Simulation summary

Compound	Space group	Theory	Formation energy [eV per atom]
C7H7Ag2BrO8S	P-1	r2SCAN+rVV10	-0.62
tetragonal NbFe₂B₂	I4/mmm, tetragonal	r²SCAN	-0.44